Computed values

Crystal; Symmetry; Case; experimental value; Functional; Result
C12H8AuN5O3; C2; -; -; GGA-PBEsol; theoretical lowest direct bandgap 1.125 eV
Cs2UO4 (caesium uranate); Cmmm; -; -; r2SCAN+D4; theoretical lowest direct bandgap 2.292 eV
AgBiS2 (silver bismuth sulphide); R-3m; -; -; vdW-DF-cx; theoretical lowest direct bandgap 1.217 eV
LaInGeN2O2; P3m1; on the lattice of LaYGeN2O2; -; HSE; theoretical lowest direct bandgap 2.028 eV
CaO2 (calcium dioxide); Pna21; -; -; HSE; theoretical lowest direct bandgap 5.935 eV
IrSbSe; P21/c; -; -; HSEsol; theoretical lowest direct bandgap 1.386 eV
Cd3STe2; Imm2; -; -; GGA-PBEsol; theoretical lowest direct bandgap 0.485 eV
C14H24Sn2; C2/m; -; -; PBEsol0; theoretical lowest direct bandgap 6.508 eV
YSc2Al2N5; I4/mmm; -; -; HSE; theoretical lowest direct bandgap 1.109 eV
BaMg2P2O8; P-3; (0001) in-plane biaxial strain of -1%; -; HSE03; theoretical lowest direct bandgap 6.453 eV
KCN (potassium cyanide); Cc; under 0.5 GPa; -; DD-PBE0; "theoretical lowest direct bandgap 10.17 eV; median optical transition energy 15.13 eV"
C8H10P2; P21/c; -; -; rVV10; theoretical lowest direct bandgap 3.245 eV
antifluorite Mg2Ge; Fm-3m; -; smallest direct gap = 1.64 eV (antifluorite, E0 transition at k = 0, tentative assignment, electroreflectance); HSE; theoretical lowest direct bandgap 1.721 eV
InGa4PAs4; R3m; at 4 GPa; -; GW (G₀W₀@r2SCAN); theoretical lowest direct bandgap 1.312 eV
SeO2; Pmc21; at 4 GPa; -; B1WC; theoretical lowest direct bandgap 5.425 eV
C24H16S2; P21/c; at 1.5 GPa; -; DD-r2SCANH; theoretical lowest direct bandgap 3.139 eV
Al5As4Sb; I-4; +0.75% [001] uniaxial strain; -; DD-r2SCANH; theoretical lowest direct bandgap 2.498 eV
Ga4B3N6P; R3m; lattice parameters set to Al4B3N6P values; -; HSE; theoretical lowest direct bandgap 2.200 eV
Cd3Hg5O8; P1; under 4 GPa; -; HSE06+D3(BJ); theoretical lowest direct bandgap 1.557 eV
Li2CuPS4; Pc; -; -; HSE; theoretical lowest direct bandgap 3.312 eV
InGaSSe; R3m; (0001) in-plane biaxial strain of +0.8%; -; GW (G₀W₀@r2SCAN); theoretical lowest direct bandgap 1.606 eV
SrPtCl6; R-3m; lattice parameters set to SrPtBr6 values; -; rVV10; theoretical lowest direct bandgap 1.603 eV
InAt; Fm-3m; -; -; GGA-PBEsol; theoretical lowest direct bandgap 0.353 eV
RbRhS2; R-3m; -; -; r2SCANh; theoretical lowest direct bandgap 2.219 eV